Si₄O₅N₂ (amorphous), reaction Si-N + HBr → Si-Br + H-N of one molecule with one Si-N bond, with the molecule sitting by a typical 1.73 Å bond, before it reacts, whose attacked Si has 2 O and 2 N neighbours and whose leaving N has 3 Si neighbours at 107° and 129° to the bond / r2SCAN+rVV10 (remark: a learned potential made the glass) / Si–N distance for the scissile bond (attacked to departing atom): 1.73 Å / distance from the molecule-derived Br to the attacked Si site: 4.86 Å / distance between the attacking molecule's bromine and the transferring hydrogen: 1.44 Å / leaving N–transferred H separation: 5.69 Å